DFT results

With r2SCAN+SOC, we obtain for tetragonal palladium silver telluride (Pd₂AgTe₄) (I4₁/amd) an electronic DOS in a window of about ±0.4 eV centered on the Fermi energy of 0.554 states/eV per atom. With vdW-DF3-opt1, we obtain for monoclinic As11 Br1 W6 (Cm) an electronic DOS in a window of about ±0.4 eV centered on the Fermi energy of 0.492 states/eV per atom. Calculations on a neutral titanium vacancy defect (site 2 of 2) in hexagonal titanium gold gallium carbide (Ti₄AuGaC₂) (P6̄m2) (32-atom cell) with GGA-PBEsol (remark: doubtful: the average over energy may be far from the value at the Fermi level itself, and can even change the other way) yield an electronic DOS in a window of about ±0.4 eV centered on the Fermi energy of 0.574 states/eV per atom. With r2SCAN meta-GGA, we obtain for trigonal intermetallic Fe₂Co₂PtNi (P3m1) an electronic DOS in a window of about ±0.4 eV centered on the Fermi energy of 0.591 states/eV per atom, a spin polarisation of the electronic states near the Fermi level of -58.03 % and a largest atomic spin magnetic moment of 3.110 Bohr magnetons. Calculations on WAlO4 (Cmmm) with HISS (remark: doubtful: the average over energy may be far from the value at the Fermi level itself, and can even change the other way) yield an electronic DOS in a window of about ±0.4 eV centered on the Fermi energy of 0.050 states/eV per atom. Calculations on a neutral germanium vacancy defect (site 1 of 2) in tetragonal Bi1 Ge5 La8 (I4̄) (28-atom cell) with GGA-PBEsol yield an electronic DOS in a window of about ±0.4 eV centered on the Fermi energy of 0.832 states/eV per atom. With DFT-LDA, we obtain for NbW2MoS8 (Pm) an electronic DOS in a window of about ±0.4 eV centered on the Fermi energy of 0.281 states/eV per atom. With r2SCAN meta-GGA, we obtain for Rh3Sn (I4/mmm) an electronic DOS in a window of about ±0.4 eV centered on the Fermi energy of 1.042 states/eV per atom. With GGA-PBEsol, we obtain for a neutral Mn-on-Ta antisite in Mg4Ta3MnN8 (R-3m) (32-atom cell) an electronic DOS in a window of about ±0.4 eV centered on the Fermi energy of 0.325 states/eV per atom, a spin polarisation of the electronic states near the Fermi level of -45.49 %, a net spin magnetisation per cell of 5.52 Bohr magnetons and a largest atomic spin magnetic moment of 1.959 Bohr magnetons. Calculations on aluminum substituting for germanium (site 3 of 4) in rhombohedral C1 Ge4 (R3̄m) (1 in 24) with HSE06 hybrid DFT yield an electronic DOS in a window of about ±0.4 eV centered on the Fermi energy of 0.077 states/eV per atom. Calculations on Pd7WAl16 (Fmmm) (close pair) with HSE06 hybrid DFT yield an electronic DOS in a window of about ±0.4 eV centered on the Fermi energy of 0.314 states/eV per atom. With mBEEF, we obtain for tetragonal As1 La1 O1 Rh1 (P4/nmm) an electronic DOS in a window of about ±0.4 eV centered on the Fermi energy of 0.471 states/eV per atom. With vdW-DF3-opt1, we obtain for a neutral tin vacancy defect in tetragonal intermetallic Zr₂Ni₂Sn (P4₂/mnm) (40-atom cell) an electronic DOS in a window of about ±0.4 eV centered on the Fermi energy of 0.670 states/eV per atom. Calculations on a neutral Si-on-Ag antisite in YAg2Si2 (I4/mmm) (25-atom cell) with MS-PBEl yield an electronic DOS in a window of about ±0.4 eV centered on the Fermi energy of 0.284 states/eV per atom. With MGGAC, we obtain for monoclinic intermetallic ZrTiAu₆ (C2/m) an electronic DOS in a window of about ±0.4 eV centered on the Fermi energy of 0.612 states/eV per atom. With GGA-PBEsol, we obtain for a neutral phosphorus vacancy defect (site 3 of 6) in trigonal Al1 As2 B7 P6 (P3m1) (48-atom cell) an electronic DOS in a window of about ±0.4 eV centered on the Fermi energy of 0.225 states/eV per atom. Calculations on germanium substituting for carbon in tetragonal ruthenium cobalt aluminum carbide (RuCo₂AlC) (P4/mmm) (16.7% Ge) with GGA-PBEsol yield an electronic DOS in a window of about ±0.4 eV centered on the Fermi energy of 0.813 states/eV per atom, a spin polarisation of the electronic states near the Fermi level of -7.92 %, a net spin magnetisation per cell of 2.363 Bohr magnetons and a largest atomic spin magnetic moment of 0.625 Bohr magnetons. Calculations on gallium substituting for zinc (4-fold site) in monoclinic intermetallic Sr₃Pt₄Zn₄ (C2/m) (1 in 12) with r2SCAN meta-GGA yield an electronic DOS in a window of about ±0.4 eV centered on the Fermi energy of 0.351 states/eV per atom. With HSE06 hybrid DFT, we obtain for orthorhombic ytterbium copper lead selenide (YbCuPbSe₃) (Cmcm) an electronic DOS in a window of about ±0.4 eV centered on the Fermi energy of 0.596 states/eV per atom. Calculations on neutral antisite titanium on the hafnium sublattice in rhombohedral hafnium zirconium titanium nitride (Hf₃Zr₃TiN₈) (R3̄m) (30-atom cell) with r2SCAN meta-GGA yield an electronic DOS in a window of about ±0.4 eV centered on the Fermi energy of 0.251 states/eV per atom. With optB88-vdW, we obtain for trigonal B1 In2 N1 P2 (P3m1) an electronic DOS in a window of about ±0.4 eV centered on the Fermi energy of 0.096 states/eV per atom. With GGA-PBEsol, we obtain for Si substituting for Cu in infinite-layer SrCuO2 (P4/mmm) (12.5% Si) an electronic DOS in a window of about ±0.4 eV centered on the Fermi energy of 0.297 states/eV per atom. With WC, we obtain for trigonal intermetallic Cu₅Al (P3m1) an electronic DOS in a window of about ±0.4 eV centered on the Fermi energy of 0.308 states/eV per atom. Calculations on gold substituting for nickel in tetragonal intermetallic Sc₂RuNi (P4/mmm) (1 in 8) with r2SCAN meta-GGA yield an electronic DOS in a window of about ±0.4 eV centered on the Fermi energy of 0.418 states/eV per atom. Calculations on Heusler LiRhGa₂ with GGA-PBEsol yield an electronic DOS in a window of about ±0.4 eV centered on the Fermi energy of 0.385 states/eV per atom. With rev-vdW-DF2, we obtain for Ge substituting for Sn (next to 4 Au and 2 Sb) in AuSn3Sb2 (I4/mmm) (1 in 15) an electronic DOS in a window of about ±0.4 eV centered on the Fermi energy of 0.458 states/eV per atom. Calculations on CaMg2Au3 (P4/mmm) with r2SCAN meta-GGA yield an electronic DOS in a window of about ±0.4 eV centered on the Fermi energy of 0.356 states/eV per atom, a Hill-averaged shear modulus G_H of 34.61 GPa, a VRH Young's modulus of 90.24 GPa, an elastic stiffness constant C11 of 103.7 GPa, an elastic stiffness constant C12 of 54.97 GPa and an elastic stiffness constant C13 of 61.56 GPa. With HSE12s, we obtain for a neutral strontium interstitial in tetragonal strontium aluminum silicide (Sr₂Al₇Si) (P4̄m2) (40-atom cell) an electronic DOS in a window of about ±0.4 eV centered on the Fermi energy of 0.284 states/eV per atom. Calculations on rhombohedral nickel indium tin selenide (Ni₃InSnSe₂) (R3̄m) with r2SCAN+SOC yield an electronic DOS in a window of about ±0.4 eV centered on the Fermi energy of 0.485 states/eV per atom. Calculations on neutral hydrogen at an interstitial site in cubic intermetallic NiSn₂ (Fm3̄m) (24-atom cell) with OFR2 yield an electronic DOS in a window of about ±0.4 eV centered on the Fermi energy of 0.375 states/eV per atom. With HISS, we obtain for neutral oxygen at an interstitial site in trigonal intermetallic Mg₃Y₃Rh₂Zn (P31m) (27-atom cell) an electronic DOS in a window of about ±0.4 eV centered on the Fermi energy of 0.487 states/eV per atom. With r2SCAN meta-GGA, we obtain for a neutral Ti vacancy (next to 1 C and 5 N) in Ti4CrCN4 (C2/m) (30-atom cell) (remark: not the ground state; doubtful: the average over energy may be far from the value at the Fermi level itself, and can even change the other way) an electronic DOS in a window of about ±0.4 eV centered on the Fermi energy of 0.270 states/eV per atom.